Formula & System & Theory & Remark & ¹⁷O quadrupole coupling C_Q (eQV_zz/h) [MHz] & Quadrupole asymmetry parameter η \\
\hline
amorphous InGaZnO$_4$ (a-InGaZnO$_4$) & O atom (bonded to 1 In, 1 Ga and 1 Zn; 3.20 Å from the defect) at interstitial H (charge -1; as a hydroxyl; nearest metals Zn at 2.4 Å, Ga at 2.4 Å, Zn at 2.7 Å, In at 3.1 Å and In at 3.3 Å) & r2SCAN meta-GGA & such values missed their lab check; a learned potential made the glass; metals trap two of the electrons, and in HSE06 such forms are almost never as stable as charge +1; includes a lasting rearrangement of the glass & 4.45 & 0.34 \\